Task: estimate the rev-vdW-DF2//r2SCAN+rVV10 result for a reorganized amorphous Al$_{2}$O$_{3}$ surface with F after removal of 3.6 O/nm² and addition of 2 F in place of each (1.11 nm² cell) (remark: a rebuilt layer, which a real surface needn't reach; one patch of a glass that a learned potential made).
Answer: ΔV$_{vac}$ relative to the unmodified surface, referenced to the bulk-like potential in the slab interior -0.24 eV